crystal & space group & functional & electronic density of states near the Fermi level (within about 0.2 eV) [states/eV per atom] & GH [GPa] & modulus of elasticity (Hill average) [GPa] & stiffness matrix element C11 [GPa] & stiffness matrix element C12 [GPa] & stiffness matrix element C13 [GPa] \\
\hline
Hf3ScBi2As2 & P3m1 & DFT-PBEsol & 0.500 & 53.40 & 136.7 & 145.6 & 71.36 & 84.73 \\